Calculated properties

zinc beryllium selenide (ZnBe4Se5) (R3m, no. 160), temperature: 300, grain: 20 | DFT (r2SCAN) | lattice thermal conductivity along c at 300 K by the Boltzmann equation in r2SCAN 12.89 W/(m K)
TiTa4Fe6Sb5 (I-4) | DFT (r2SCAN) (remark: the magnetic order is undecided) | net magnetic moment 0.1 μB per atom
K3BSe3(11-22) surface (P6_3/m, no. 176) | DFT (r2SCAN) | surface energy 0.2 J/m²
Rb4KBa intermetallic (P-3m1, no. 164), no spin | DFT (r2SCAN) | density 1.68 g/cm³ | cohesive energy 0.93 eV/atom | states at Fermi level 1.041 per eV per atom
mercury cadmium zinc sulfide (HgCdZn2S4) (I-42m, no. 121) | r²SCAN, without spin-orbit coupling, over all directions | mean electron effective mass 0.16 electron masses
Pb2SnGeTe4 (Cm, no. 8) | hybrid DFT (HSE06) | energy above competing phases 28 meV/atom
PbYBiZrO6(113) surface (P4bm, no. 100) | r²SCAN+rVV10 (remark: may be polar) | surface energy 0.8 J/m²
Sr2SiO4 (Pna2_1, no. 33) | DFT (r2SCAN) | net magnetic moment 0.0 μB per atom
KGaSb3As (Pnma, no. 62) | r²SCAN+rVV10 | net magnetic moment 0.0 μB per atom
Li2AlBTe4 (I-4, no. 82) | B3LYP | net magnetic moment 0.0 μB per atom
Ga2OF4(010) surface (P-1, no. 2) | DFT (r2SCAN) | surface energy 0.7 J/m²
Y3Ge2C12 (P-3m1), spin-orbit: if heavy | phonons alone in r²SCAN, at 300 K | phonon-limited resistivity at 300 K in r2SCAN, with any correction for spin-orbit coupling 19.07 μΩ cm | mean free path of electrons at 300 K in r2SCAN, with any correction for spin-orbit coupling 20.2 nm
potassium vanadium oxide (K3V5O14) (P-1, no. 2), temperature: 300 | r²SCAN+rVV10 | lattice thermal conductivity in its best direction at 300 K by the Boltzmann equation in r2SCAN 0.73 W/(m K) | mean lattice thermal conductivity with one isotope of each element at 300 K by the Boltzmann equation in r2SCAN 0.61 W/(m K) | share of the heat-carrying phonons' scattering that is by four-phonon collisions at 300 K by the Boltzmann equation in r2SCAN 9.7 % | free path beyond which half of the heat is carried at 300 K by the Boltzmann equation in r2SCAN 12.7 nm | lattice thermal conductivity along a at 300 K by the Boltzmann equation in r2SCAN 0.54 W/(m K) | lattice thermal conductivity along b at 300 K by the Boltzmann equation in r2SCAN 0.59 W/(m K)
indium molybdenum oxide (In2Mo2O7) (I-4, no. 82) | r²SCAN+U | volume 12 Å³ per atom
TmZr3 intermetallic (P6_3/mmc, no. 194) | r²SCAN, at 300 K with vibrations | volume at 300 K with vibrations by r2SCAN 24.88 Å³ per atom
mercury zinc sulfide (HgZn2S3) (Fdd2, no. 43) | DFT (r2SCAN) | density 5.51 g/cm³ | energy above competing phases 21 meV/atom | cohesive energy 2.76 eV/atom